the transition state of the gas-phase protolysis Pt(acac)2 + (CH3)3CNH2 → Pt((CH3)3CNH)(acac) + Hacac (singlet path; Hacac: acetylacetone (enol), acac: acetylacetonate) was studied in ωB97X-D3(BJ), where its Pt-O distance (breaking bond) equals 2.03 Å, its Pt-O Mayer bond order (breaking bond) equals 0.47, its H-N distance (breaking bond) equals 2.21 Å, its H-N Mayer bond order (breaking bond) equals 0.04, its Pt-N distance (forming bond) equals 2.00 Å and its Pt-N Mayer bond order (forming bond) equals 0.88.